Computed values

Formula	Symmetry	Case	Method	Result
Sr$_{2}$Pt$_{3}$LiAs$_{4}$ (strontium platinum lithium arsenide)	P$\bar{4}$m2	-	HSEsol	electronic DOS in a window of about ±0.2 eV centered on the Fermi energy 0.267 states/eV per atom
InAu$_{2}$Sb (indium gold antimonide)	P4/mmm	+0.5% uniaxial strain parallel to [100]	HSE	electronic DOS in a window of about ±0.2 eV centered on the Fermi energy 0.329 states/eV per atom; ⟨v$_{F}$⟩ 12.11 10⁵ m/s
Pd-Co-Pt-Ni compound Pd$_{3}$CoPtNi$_{7}$	Pmm2	fixed Fe$_{3}$CoPtNi$_{7}$ cell	optB86b-vdW	electronic DOS in a window of about ±0.4 eV centered on the Fermi energy 1.379 states/eV per atom; spin polarization near the Fermi level -56.97 %; maximum local spin moment 1.775 μB
Ba$_{4}$Zr$_{3}$TiO$_{12}$ (barium zirconium titanium oxide)	P4/mmm	under an applied pressure of 8 GPa	r²SCAN	calculated E$_{g}$ 2.4 eV
MgCdSTe	R3m	-	PET-MAD-S 1.6 (machine-learned potential)	average volume per atom 29 Å^3/atom
RbCuMnTe$_{2}$ (rubidium copper manganese telluride)	I$\bar{4}$m2	+1.2% uniaxial strain parallel to [001]	HSE	average volume per atom 30 Å^3/atom
FeAg$_{3}$F$_{7}$ (iron silver fluoride)	Cmmm	sheared by +5.4% between the [100] and [001] axes	r²SCAN	spectral reflectance at 589 nm 9.898 %; refractive index at 589 nm 1.376; Im(ñ) at 589 nm 0.681; refractive index at 193 nm 1.639; Im(ñ) at 193 nm 0.472
CCl$_{3}$F$_{3}$Ge	C2/m	fixed CCl$_{3}$F$_{3}$Si cell	r2SCAN+D3(BJ)	mean nearest-neighbour distance 1.712 Å; ⟨d⟩ from the Ge site to its 4 NNs 2.085 Å